Computed values

- Zr5GeSb3 (P63/mcm), r2SCAN structure: DFT-PBEsol (ρ₀λ)_a, constant mean free path 32.6 ×10⁻¹⁶ Ω m², ρ₀λ product along c (constant mean free path approximation) 19.2 ×10⁻¹⁶ Ω m², resistivity × mean free path (constant MFP, based on direction-averaged conductivity) 26.4 ×10⁻¹⁶ Ω m²